With r2SCAN+SOC, we obtain for LiCo2GaO4 (C2/m) (at 8 GPa) (remark: doubtful) a density of electronic states g(E) within roughly 0.2 eV on either side of the Fermi level of 0.103 states/eV per atom.
Calculations on rhombohedral ordered Ga0.5Al0.5Sb (R3m, #160) with AM05 yield a Debye temperature derived from elastic moduli of 273.3 K.
Calculations on orthorhombic AuBiH4 (Cmmm, #65) with LDA (VWN) yield a density of electronic states g(E) within roughly 0.2 eV on either side of the Fermi level of 0.241 states/eV per atom.
Calculations on ZnO (zinc oxide) (+3% [0001] uniaxial strain, lateral dimensions fixed) with DFT-LDA yield a calculated direct band gap of 0.909 eV. When unstrained ZnO (P63mc) is measured, the band gap is 3.3 eV (298 K).